{"formula": "SrMg₃Zn₂", "sg": "P6/mmm, hexagonal", "xc": "r²SCAN", "absorption cross section per unit volume of a small sphere in water from 400 to 700 nm [μm²/μm³]": 20, "absorption cross section per unit volume of a small sphere in water from 700 to 1350 nm [μm²/μm³]": 2.8}
{"formula": "Sr3Pd2Pt7", "sg": "R-3m", "xc": "r²SCAN", "absorption cross section per unit volume of a small sphere in water from 400 to 700 nm [μm²/μm³]": 19, "absorption cross section per unit volume of a small sphere in water from 700 to 1350 nm [μm²/μm³]": 4.3}
{"formula": "CaTa6C3S6", "sg": "C2/m", "xc": "r²SCAN", "absorption cross section per unit volume of a small sphere in water from 400 to 700 nm [μm²/μm³]": 13, "absorption cross section per unit volume of a small sphere in water from 700 to 1350 nm [μm²/μm³]": 14}
{"formula": "La₂Ru₂Si", "sg": "C2/c, monoclinic", "xc": "r²SCAN", "absorption cross section per unit volume of a small sphere in water from 400 to 700 nm [μm²/μm³]": 12, "absorption cross section per unit volume of a small sphere in water from 700 to 1350 nm [μm²/μm³]": 4.1}
{"formula": "Fe₂MoSi", "sg": "P4/mmm, tetragonal", "xc": "r²SCAN", "absorption cross section per unit volume of a small sphere in water from 400 to 700 nm [μm²/μm³]": 11, "absorption cross section per unit volume of a small sphere in water from 700 to 1350 nm [μm²/μm³]": 3.3}
{"formula": "Cr₃FeAl₂", "sg": "P4mm, tetragonal", "xc": "r²SCAN", "absorption cross section per unit volume of a small sphere in water from 400 to 700 nm [μm²/μm³]": 10, "absorption cross section per unit volume of a small sphere in water from 700 to 1350 nm [μm²/μm³]": 4.1}
{"formula": "Sr₂Pt₆BAs", "sg": "I4mm, tetragonal", "xc": "r²SCAN", "absorption cross section per unit volume of a small sphere in water from 400 to 700 nm [μm²/μm³]": 15, "absorption cross section per unit volume of a small sphere in water from 700 to 1350 nm [μm²/μm³]": 4.3}
{"formula": "Rh₂SnBi", "sg": "Pmc2₁, orthorhombic", "xc": "r²SCAN", "absorption cross section per unit volume of a small sphere in water from 400 to 700 nm [μm²/μm³]": 14, "absorption cross section per unit volume of a small sphere in water from 700 to 1350 nm [μm²/μm³]": 3.6}
{"formula": "YPt₂ZnGa₂", "sg": "P-3m1, trigonal", "xc": "r²SCAN", "absorption cross section per unit volume of a small sphere in water from 400 to 700 nm [μm²/μm³]": 24, "absorption cross section per unit volume of a small sphere in water from 700 to 1350 nm [μm²/μm³]": 4.1}
{"formula": "AuNb2S6", "sg": "C2/m", "xc": "r2SCAN+rVV10", "absorption cross section per unit volume of a small sphere in water from 400 to 700 nm [μm²/μm³]": 8.0, "absorption cross section per unit volume of a small sphere in water from 700 to 1350 nm [μm²/μm³]": 6.2}
{"formula": "Sr2Au5Al3", "sg": "Ibam", "xc": "r²SCAN", "absorption cross section per unit volume of a small sphere in water from 400 to 700 nm [μm²/μm³]": 24, "absorption cross section per unit volume of a small sphere in water from 700 to 1350 nm [μm²/μm³]": 3.8}
{"formula": "Ca2Rh3Ir3B4", "sg": "P2/m", "xc": "r²SCAN", "absorption cross section per unit volume of a small sphere in water from 400 to 700 nm [μm²/μm³]": 15, "absorption cross section per unit volume of a small sphere in water from 700 to 1350 nm [μm²/μm³]": 7.2}